{"formula": "Ba2MgIn3", "sg": "Cm", "xc": "r2SCAN meta-GGA", "average volume per atom [A^3/atom]": 33.1}